Computed values

compound & case & theory & remark & core-level Ga 2p3/2 binding energy (from the vacuum level of the adsorbate-free surface, calibrated to one measured line) [eV] \\
\hline
amorphous InGaZnO4 with 6.9 OH per nm² & surface Ga atom (bonded to 4 O; 1.6 Å below the adsorbate-free surface's top heavy atom) beside the adsorbed product of the step O-ZnEt* + H2O → O-Zn(OH)* + C2H6 (earlier: ZnEt2 binds at O-H and loses Et as C2H6), coverage 0.86 per nm² & PBEsol ΔSCF on r2SCAN+rVV10 geometries & its lab check passed, but had no case like this; one small patch, and a learned potential made the glass; the surface is metastable, as it has a lower form; its calibration, in a metal, may not carry over; the product may have lower forms & 1122.03 \\